Relaxed structures from a DFT study of the etch step (*Ge)2(*GeCl)SiCl + H(g) → (*Ge)2SiHCl + *GeCl• (H• breaking the Si-Ge dimer bond, from the Si side) on Si0.5Ge0.5(100)-(2×1), with one Cl on each dimer atom

They can include metastable forms, forms that only their symmetry keeps from distorting, and reference structures, such as a clean host or a free molecule. Many lattices were held, and may come from another functional. Learned potentials proposed many of the starting structures, and made any amorphous part.

A slab (8 Cl, 28 Ge, 17 H and 28 Si atoms, net moment 1 μB), relaxed in r2SCAN+rVV10 with the first 32 atoms held:
81
Lattice="11.0667 0 0 0 11.0667 0 0 0 25" pbc="T T F"
H 3.596 0.844 6.008
H 9.13 0.837 6.005
H 4.705 1.918 6.013
H 10.255 1.961 6.027
H 0.814 3.578 6.035
H 6.37 3.603 6.013
H 1.926 4.693 6.019
H 7.489 4.716 6.039
H 9.122 6.337 6.039
H 3.593 6.367 6
H 4.722 7.495 6.027
H 10.248 7.492 6.04
H 0.82 9.111 6.042
H 6.348 9.117 6.04
H 1.931 10.231 6.012
H 7.464 10.232 6.009
Ge 2.767 0 6.954
Ge 8.3 0 6.954
Si 0 2.767 6.954
Ge 5.533 2.767 6.954
Ge 2.767 5.533 6.954
Si 8.3 5.533 6.954
Si 0 8.3 6.954
Si 5.533 8.3 6.954
Si 1.383 1.383 8.337
Ge 6.917 1.383 8.337
Si 4.15 4.15 8.337
Ge 9.683 4.15 8.337
Si 1.383 6.917 8.337
Si 6.917 6.917 8.337
Ge 4.15 9.683 8.337
Ge 9.683 9.683 8.337
Si 2.723 2.808 9.673
Si 0.053 5.511 9.705
Ge 5.543 5.524 9.718
Ge 2.745 8.282 9.742
Si 8.254 8.302 9.679
Si 5.54 11.053 9.717
Ge 0.009 0.038 9.756
Ge 8.329 2.754 9.787
Ge 4.11 1.389 11.006
Ge 9.656 6.901 10.987
Si 1.369 4.124 11.136
Si 6.941 4.174 11.09
Si 1.394 9.699 11.084
Si 9.739 1.418 11.199
Ge 4.147 6.896 11.198
Ge 6.9 9.664 11.158
Ge 5.526 2.792 12.399
Si 8.285 5.566 12.4
Ge 11.026 8.32 12.391
Si 2.758 11.06 12.398
Ge 8.346 0.032 12.573
Si 0.044 2.761 12.583
Ge 2.722 5.487 12.626
Si 5.504 8.29 12.601
Si 6.91 6.841 13.839
Si 4.094 9.737 13.83
Si 1.454 1.306 13.877
Ge 6.858 1.418 13.918
Ge 9.649 4.232 13.864
Ge 1.266 6.971 13.938
Si 9.775 9.7 13.883
Ge 4.201 4.082 14.007
Ge 8.619 7.988 15.039
Si 5.084 0.364 15.085
Ge 2.239 8.878 15.114
Si 0.484 10.623 15.108
Ge 3.355 2.087 15.176
Ge 7.771 3.326 15.151
Si 6.037 5.09 15.16
Si 10.944 5.614 15.312
Cl 1.137 4.364 16.357
H 10.156 6.308 16.36
Cl 11.024 0.075 17.016
Cl 5.617 10.857 16.971
Cl 5.584 5.65 17.074
Cl 8.139 8.457 17.088
Cl 8.35 2.911 17.2
Cl 2.713 8.371 17.169
Cl 3.127 2.219 17.337

A slab (8 Cl, 28 Ge, 17 H and 28 Si atoms, net moment 1 μB), relaxed in r2SCAN+rVV10 with the first 32 atoms held:
81
Lattice="11.0667 0 0 0 11.0667 0 0 0 27.5" pbc="T T F"
H 3.596 0.844 6.008
H 9.13 0.837 6.006
H 4.704 1.918 6.013
H 10.255 1.961 6.027
H 0.814 3.578 6.035
H 6.37 3.603 6.013
H 1.926 4.693 6.019
H 7.489 4.716 6.039
H 9.122 6.337 6.039
H 3.593 6.368 6
H 4.722 7.494 6.027
H 10.248 7.492 6.04
H 0.82 9.111 6.042
H 6.348 9.117 6.04
H 1.931 10.231 6.012
H 7.464 10.232 6.009
Ge 2.767 0 6.954
Ge 8.3 0 6.954
Si 0 2.767 6.954
Ge 5.533 2.767 6.954
Ge 2.767 5.533 6.954
Si 8.3 5.533 6.954
Si 0 8.3 6.954
Si 5.533 8.3 6.954
Si 1.383 1.383 8.337
Ge 6.917 1.383 8.337
Si 4.15 4.15 8.337
Ge 9.683 4.15 8.337
Si 1.383 6.917 8.337
Si 6.917 6.917 8.337
Ge 4.15 9.683 8.337
Ge 9.683 9.683 8.337
Si 2.725 2.804 9.668
Si 0.054 5.51 9.701
Ge 5.552 5.525 9.725
Ge 2.744 8.285 9.734
Si 8.254 8.302 9.685
Si 5.547 11.046 9.717
Ge 0.009 0.027 9.761
Ge 8.326 2.754 9.779
Ge 4.111 1.38 10.997
Ge 9.659 6.895 10.987
Si 1.37 4.121 11.124
Si 6.957 4.173 11.099
Si 1.39 9.68 11.094
Si 9.712 1.4 11.186
Ge 4.165 6.926 11.184
Ge 6.903 9.663 11.171
Ge 5.538 2.775 12.386
Si 8.307 5.563 12.419
Ge 11.025 8.295 12.411
Si 2.765 11.045 12.392
Si 0.022 2.744 12.539
Ge 8.337 0.019 12.604
Ge 2.741 5.51 12.574
Si 5.515 8.301 12.629
Si 1.419 1.292 13.822
Ge 4.215 4.114 13.941
Ge 9.673 4.207 13.872
Si 6.94 6.85 13.852
Ge 1.298 6.949 13.939
Si 9.763 9.664 13.901
Si 4.1 9.761 13.868
Ge 6.833 1.411 13.951
Si 4.994 0.454 15.142
Ge 3.259 2.187 15.097
Si 6.045 5.091 15.142
Ge 8.613 7.984 15.135
Ge 2.243 8.871 15.117
Si 0.479 10.611 15.095
Ge 7.774 3.32 15.15
Si 0.156 5.352 15.286
H 1.179 4.338 15.644
Cl 11.041 0.062 17.009
Cl 7.787 8.795 16.959
Cl 5.343 0.061 17.115
Cl 5.581 5.623 17.062
Cl 10.462 6.037 17.068
Cl 2.755 2.623 17.167
Cl 8.319 2.832 17.192
Cl 2.751 8.361 17.163

A slab (8 Cl, 28 Ge, 17 H and 28 Si atoms, net moment 1 μB), relaxed in r2SCAN+rVV10 with the first 32 atoms held:
81
Lattice="11.0667 0 0 0 11.0667 0 0 0 27.5" pbc="T T F"
H 3.596 0.844 6.008
H 9.13 0.837 6.005
H 4.705 1.918 6.013
H 10.255 1.961 6.027
H 0.814 3.578 6.035
H 6.37 3.603 6.013
H 1.926 4.693 6.019
H 7.489 4.716 6.039
H 9.122 6.337 6.039
H 3.593 6.367 6
H 4.722 7.495 6.027
H 10.248 7.492 6.04
H 0.82 9.111 6.042
H 6.348 9.117 6.04
H 1.931 10.231 6.012
H 7.464 10.232 6.009
Ge 2.767 0 6.954
Ge 8.3 0 6.954
Si 0 2.767 6.954
Ge 5.533 2.767 6.954
Ge 2.767 5.533 6.954
Si 8.3 5.533 6.954
Si 0 8.3 6.954
Si 5.533 8.3 6.954
Si 1.383 1.383 8.337
Ge 6.917 1.383 8.337
Si 4.15 4.15 8.337
Ge 9.683 4.15 8.337
Si 1.383 6.917 8.337
Si 6.917 6.917 8.337
Ge 4.15 9.683 8.337
Ge 9.683 9.683 8.337
Si 2.723 2.807 9.671
Si 0.054 5.51 9.706
Ge 5.542 5.525 9.718
Ge 2.745 8.28 9.74
Si 8.255 8.301 9.678
Si 5.546 11.048 9.715
Ge 0.01 0.035 9.754
Ge 8.331 2.755 9.785
Ge 4.112 1.383 10.996
Ge 9.656 6.901 10.988
Si 1.371 4.121 11.136
Si 6.945 4.177 11.088
Si 1.39 9.692 11.082
Si 9.743 1.417 11.193
Ge 4.144 6.891 11.195
Ge 6.905 9.66 11.158
Ge 5.529 2.786 12.385
Si 8.29 5.565 12.404
Ge 11.025 8.313 12.397
Si 2.761 11.051 12.386
Ge 8.359 0.026 12.568
Si 0.049 2.755 12.579
Ge 2.723 5.482 12.626
Si 5.511 8.277 12.595
Si 6.916 6.84 13.847
Si 4.099 9.726 13.813
Si 1.46 1.296 13.867
Ge 6.864 1.413 13.898
Ge 9.658 4.227 13.861
Ge 1.265 6.96 13.942
Si 9.773 9.694 13.891
Ge 4.205 4.07 13.997
Si 5.098 0.348 15.063
Ge 7.775 3.316 15.135
Ge 8.626 7.979 15.056
Ge 2.248 8.87 15.103
Si 0.492 10.615 15.103
Ge 3.366 2.068 15.163
Si 6.038 5.079 15.153
Si 10.954 5.596 15.323
Cl 1.16 4.338 16.343
H 10.179 6.271 16.391
Cl 5.658 10.825 16.937
Cl 11.048 0.069 17.015
Cl 5.578 5.619 17.071
Cl 8.182 8.411 17.121
Cl 8.358 2.88 17.179
Cl 2.745 8.369 17.155
Cl 3.144 2.182 17.326

A slab (8 Cl, 28 Ge, 17 H and 28 Si atoms, net moment 1 μB), relaxed in r2SCAN+rVV10 with the first 32 atoms held:
81
Lattice="11.0667 0 0 0 11.0667 0 0 0 27.5" pbc="T T F"
H 3.596 0.844 6.008
H 9.13 0.837 6.005
H 4.705 1.918 6.013
H 10.255 1.961 6.027
H 0.814 3.578 6.035
H 6.37 3.603 6.013
H 1.926 4.693 6.019
H 7.489 4.716 6.039
H 9.122 6.337 6.039
H 3.593 6.367 6
H 4.722 7.495 6.027
H 10.248 7.492 6.04
H 0.82 9.111 6.042
H 6.348 9.117 6.04
H 1.931 10.231 6.012
H 7.464 10.232 6.009
Ge 2.767 0 6.954
Ge 8.3 0 6.954
Si 0 2.767 6.954
Ge 5.533 2.767 6.954
Ge 2.767 5.533 6.954
Si 8.3 5.533 6.954
Si 0 8.3 6.954
Si 5.533 8.3 6.954
Si 1.383 1.383 8.337
Ge 6.917 1.383 8.337
Si 4.15 4.15 8.337
Ge 9.683 4.15 8.337
Si 1.383 6.917 8.337
Si 6.917 6.917 8.337
Ge 4.15 9.683 8.337
Ge 9.683 9.683 8.337
Si 2.724 2.806 9.669
Si 0.053 5.511 9.699
Ge 5.55 5.527 9.725
Ge 2.744 8.286 9.735
Si 8.253 8.303 9.684
Si 5.545 11.048 9.716
Ge 0.008 0.03 9.761
Ge 8.325 2.755 9.779
Ge 4.11 1.383 10.998
Ge 9.659 6.896 10.985
Si 1.368 4.124 11.124
Si 6.955 4.173 11.098
Si 1.39 9.683 11.093
Si 9.711 1.403 11.187
Ge 4.164 6.93 11.185
Ge 6.901 9.667 11.169
Ge 5.536 2.778 12.388
Si 8.304 5.565 12.414
Ge 11.022 8.299 12.406
Si 2.763 11.05 12.393
Si 0.018 2.75 12.54
Ge 8.332 0.025 12.603
Ge 2.737 5.516 12.573
Si 5.512 8.309 12.629
Si 1.415 1.299 13.82
Si 6.94 6.856 13.843
Ge 4.212 4.122 13.94
Ge 9.667 4.213 13.873
Ge 1.293 6.956 13.938
Si 9.761 9.668 13.893
Si 4.098 9.767 13.873
Ge 6.829 1.415 13.957
Si 4.986 0.464 15.148
Ge 3.252 2.198 15.097
Si 6.041 5.103 15.139
Ge 8.612 7.989 15.13
Ge 2.236 8.877 15.117
Si 0.473 10.617 15.09
Ge 7.766 3.329 15.152
Si 0.152 5.359 15.284
H 1.177 4.342 15.628
Cl 7.745 8.841 16.916
Cl 11.031 0.067 17.004
Cl 5.324 0.089 17.126
Cl 5.583 5.649 17.056
Cl 10.471 6.034 17.075
Cl 2.74 2.644 17.161
Cl 8.308 2.848 17.195
Cl 2.739 8.369 17.165
